We ran r2SCAN+rVV10 on the reaction O-H* + BEt3 → O-BEt2* + C2H6 (first ligand exchange) on α-cristobalite SiO2(101) with 4.9 single silanols per nm² (1.63 nm² cell) (remark: this method missed its lab check on barriers) and found that its ΔE‡ relative to the adsorbed reactants is 0.97 eV, its energy of the transition state with respect to the infinitely separated reactants is 0.40 eV, its reverse activation barrier Ea,r with respect to the adsorbed products is 2.32 eV and its overall ΔE‡ including the desorption step (greatest rise from any state to any that follows it) is 0.97 eV.